First-principles data

Formula & Space group & System & Method & Remark & Result \\
\hline
Ti$_{2}$Sn & #194 & - & r2SCAN & - & density of electronic states g(E) within roughly 0.4 eV on either side of the Fermi level 0.783 states/eV per atom \\
Ti3Pd4 & R-3 & neutral Pd vacancy (14-fold site), 28-atom cell & PBEsol & - & density of electronic states g(E) within roughly 0.4 eV on either side of the Fermi level 1.055 states/eV per atom \\
TiCu2Al & Fm-3m & Ga substituting for Ti, 12.5% Ga & r2SCAN-L & - & density of electronic states g(E) within roughly 0.4 eV on either side of the Fermi level 0.414 states/eV per atom \\
Ru$_{2}$IrRhCo$_{5}$Pt & #8 & - & TM & - & density of electronic states g(E) within roughly 0.4 eV on either side of the Fermi level 1.296 states/eV per atom; spin polarization around the Fermi energy -20.79 %; maximum local spin moment 1.870 μB \\
Sr$_{3}$BiS$_{4}$ & #139 & neutral V$_{S}$ defect (next to 1 Bi and 5 Sr), 32-atom cell & WC & - & density of electronic states g(E) within roughly 0.4 eV on either side of the Fermi level 0.276 states/eV per atom \\
MgCoNi$_{2}$C & #123 & neutral Co$_{Mg}$ defect, 30-atom cell & BEEF-vdW & - & density of electronic states g(E) within roughly 0.4 eV on either side of the Fermi level 0.752 states/eV per atom; spin polarization around the Fermi energy -18.28 %; net μ$_{spin}$ per cell 4.394 μB; maximum local spin moment 2.076 μB \\
Y$_{3}$IrPtAgIn$_{3}$ & #143 & neutral In$_{i}$ defect, 27-atom cell & HSE06 & - & density of electronic states g(E) within roughly 0.4 eV on either side of the Fermi level 0.408 states/eV per atom \\
Ni$_{4}$Si & #87 & Zn$_{Ni}$ defect, 6.25% Zn & HSE06 & - & density of electronic states g(E) within roughly 0.4 eV on either side of the Fermi level 0.527 states/eV per atom \\
Y2BiO2 & I4/mmm & Mn substituting for Y, 1 in 10 & PBEsol & - & density of electronic states g(E) within roughly 0.4 eV on either side of the Fermi level 0.162 states/eV per atom; spin polarization around the Fermi energy -18.18 %; net μ$_{spin}$ per cell 3.975 μB; maximum local spin moment 3.085 μB \\
Pt2CuAl6 & Immm & neutral Al-on-Cu antisite, 36-atom cell & HSE06 & doubtful & density of electronic states g(E) within roughly 0.4 eV on either side of the Fermi level 0.332 states/eV per atom \\
TiCuAl2 & R-3m & Zn substituting for Cu (next to 6 Cu and 6 Ti), 1 in 8 & HSE06 & doubtful: the average over energy may be far from the value at the Fermi level itself, and can even change the other way & density of electronic states g(E) within roughly 0.4 eV on either side of the Fermi level 0.570 states/eV per atom \\
Ti$_{3}$AlO & #63 & - & r2SCAN & - & density of electronic states g(E) within roughly 0.4 eV on either side of the Fermi level 0.595 states/eV per atom \\